| crystal | symmetry | functional | remark | result |
|---|---|---|---|---|
| Pb2Te6Tl3U | C2/m | r²SCAN+rVV10 | - | magnetic moment 0.0 μB per atom |
| Rb2Al2O(OH)6 | Aea2 | r²SCAN with spin–orbit coupling | - | spin splitting of the valence band 0.00 meV; conduction-band spin splitting 0.00 meV |
| MnNi4Sn | C2/m | r²SCAN | - | V/N 12 Å³ per atom |
| CoH10O16P4 | P-1 | r²SCAN+U+rVV10 | - | average QTAIM atomic volume of Co 9.2 Å3; average QTAIM atomic volume of H 1.4 Å3; average QTAIM atomic volume of P 2.8 Å3; average QTAIM atomic volume of O 16.0 Å3 |
| MnNdO4 | I41/amd | r²SCAN+U shifted to the HSE06 gap | 4f levels left out | direct absorption onset at α = 1 μm⁻¹ 3.34 eV; theoretical absorption onset relative to the band gap 0.14 eV; direct absorption onset at α = 10 μm⁻¹ 3.37 eV; linear absorption coefficient (direct transitions, 589 nm) 0.00 per μm; maximum theoretical PV efficiency for a 0.5-micrometer-thick absorber (direct absorption only) 1.9 % |
| Au2PdZn | P4/mmm | r²SCAN | - | bulk modulus K 158 GPa |
| Ag3Br2Cl6Nb | C2/m | r²SCAN+rVV10 | - | Nb-site V_zz -3.13 ×10²¹ V/m²; asymmetry parameter η of the Nb EFG tensor 0.20; magnitude of the Nb quadrupole coupling constant 24.2 MHz; highest nuclear quadrupole resonance frequency of niobium 4.03 MHz; Br-site V_zz -20.6 ×10²¹ V/m²; asymmetry parameter η of the Br EFG tensor 0.71 |
| La6CoI10 | P-1 | r²SCAN+rVV10 | - | E_f -1.5 eV/atom |
| quaternary Heusler AlCoFeV | - | r²SCAN | - | shear modulus μ 125 GPa; Young's modulus (Y) 304 GPa; Poisson's ratio 0.22; theoretical density 6.80 g/cm3; incompressibility K 181 GPa; universal anisotropic index 0.13 |
| MgMnV(PO4)2F2 | P1 | r²SCAN+U | - | elastic stiffness constant C45 7.1 GPa; elastic stiffness constant C46 -9.7 GPa; elastic stiffness constant C56 -11.1 GPa |
| O6RuScSr | P312 | r²SCAN | - | Ru local moment 0.60 Bohr magnetons |
| AlCa3Ni3 | Cmcm | r²SCAN | - | real part ε_1 of the complex permittivity for 633 nm light -4.5; imaginary permittivity ε″ at 633 nm 13 |
| BaBi2Mo4O16 | C2/c | r²SCAN shifted to the HSE06 gap | - | refractive index n (λ → ∞) 2.21; optical permittivity ε_opt 4.88; refractive index n (λ = 589 nm) 2.29; long-wavelength Δn 0.035; Δn at 589 nm 0.046; Abbe's number 21 |
| AgSn3Y5 | P63/mcm | r²SCAN | - | magnetic moment 0.2 μB per atom |
| AgPbS3Sb | P21/c | r²SCAN shifted to the HSE06 gap with spin–orbit coupling | - | refractive index n (λ → ∞) 3.43; optical permittivity ε_opt 11.8; refractive index n (λ = 589 nm) 4.06; long-wavelength Δn 0.147; Δn at 589 nm 0.422; direct absorption onset at α = 1 μm⁻¹ 1.25 eV |
| MgGa2O4 | P4122 | r²SCAN | - | V/N 10 Å³ per atom |